Task: estimate the rev-vdW-DF2 result for Al(CH3)3 adsorbed on Al-terminated θ-CuAl2(001) precovered with 3.8 (Cp) per nm² (A = 1.83 nm²) (remark: the surface itself rearranges; the search may have missed a lower arrangement of the layer).
Answer: max. Al-C bond length (adsorbate) 1.99 Å